DFT results

- TaRhSi (Pnma): r²SCAN particle elongation (Gibbs–Wulff construction) 1.01, degree of flatness of the equilibrium particle shape 1, percentage of total facet area from the dominant form in the equilibrium morphology 44 %, surface energy weighted by Wulff facet area fractions 2.56 J/m^2, energy of formation of a 5 nm nanocrystal -0.593 eV/atom
- Sn2MoO6 (P4_2/mnm, No. 136): HSE06 computed band gap Eg 1.91 eV